DFT results

Hg1 Sb4 Sn2 Zn1 in Ama2, No. 40 / r2SCAN / crystallographic density D$_{x}$: 6.161 g cm⁻³ / average nearest-neighbour interatomic distance: 2.706 angstrom / unit-cell edge length a: 9.080 angstrom / cell length b: 9.086 angstrom / cell parameter along the c axis: 12.94 angstrom
Co1 F6 Sn1 in I4/m, No. 87, spins alternating (001) planes / PBEsol / crystallographic density D$_{x}$: 4.044 g cm⁻³ / average nearest-neighbour interatomic distance: 1.984 angstrom
Sb1 Se4 Te1 in C2/m, No. 12, C2/m order / r2SCAN+D3(BJ) / crystallographic density D$_{x}$: 5.833 g cm⁻³ / average nearest-neighbour interatomic distance: 2.793 angstrom
Co3 Cu1 Ru3 in R3m, No. 160 / PBEsol / crystallographic density D$_{x}$: 10.80 g cm⁻³ / average nearest-neighbour interatomic distance: 2.506 angstrom / unit-cell edge length a: 2.579 angstrom / cell parameter along the c axis: 43.51 angstrom / average distance from the Cu site to its 12 nearest neighbors: 2.612 angstrom